ordered In0.5Ga0.5S0.5Se0.5 (R3m), freestanding sheet, 4 layers
functional: r²SCAN+D4
remark: doubtful
electron affinity: 3.89 eV

matlockite-type SrFBr (P4/nmm), (100)-oriented surface, 10.4 Å film
functional: PBEsol
ionization energy: 5.82 eV

MnBiSbTe4 (R3m)
functional: PET-OMat-S+D3(BJ) (machine-learned potential)
lowest optical phonon at the zone centre (negative if imaginary): 33.24 cm⁻¹

ordered Cd0.8Zn0.2Te (Cm)
functional: PBEsol
lattice constant a: 7.843 Å
lattice constant b: 4.529 Å
lattice constant c: 18.73 Å

Ti2ReRu (Fm-3m), (110) surface, 4.4 Å film
functional: PBE
work function: 4.45 eV

CdI2-type MgBr2, freestanding sheet, 4 layers
functional: PBEsol+D3(BJ)
ionization energy: 7.02 eV

SnPtS4 (C2/m), sheet, 1 layer
functional: PET-MAD-S 1.6+D3(BJ) (machine-learned potential)
formation energy: -0.48 eV per atom

SnHfS2Se2, Cl_S center in a sheet, 25% Cl
functional: LDA
remark: doubtful
work function: 5.44 eV

TaC (I4/mmm), O_i[0] center, under -1.6% of biaxial strain in the (001) plane, 32-atom cell
functional: r2SCAN
density of states within about 0.4 eV of the Fermi level: 0.279 states/eV per atom

Nb5Te2S2 (C2/m)
functional: PET-OMat-S (machine-learned potential)
volume: 19.5 Å³ per atom

Fe2SrAs2 (I4/mmm), (101)-oriented surface, 11.1 Å film
functional: PET-OMat-S (machine-learned potential)
surface energy: 0.91 J/m²

ilmenite-type TiZnO3 (R-3), (0001)-oriented surface, 4.6 Å film
functional: MACE-MPA-0 (machine-learned potential)
remark: doubtful
surface energy: 0.68 J/m²